Task: estimate the r²SCAN+rVV10 with HSE06 band edges result for hexagonal Zr (0001) on rhombohedral AlF3 (11-20), fit 3 (remark: this method failed a lab check: a barrier's change between two metals on one substrate).
Answer: n-type barrier height 3.14 eV and p-type barrier height 7.61 eV

Q: What does r²SCAN+rVV10 give for monoclinic In2Ge2O7 (111) with a hexagonal CdSe (10-10) overlayer?
A: The W_sep is 0.832 J/m², the smallest cross-interface atomic separation is 2.29 Å and the interfacial dipole is -0.0141 eV.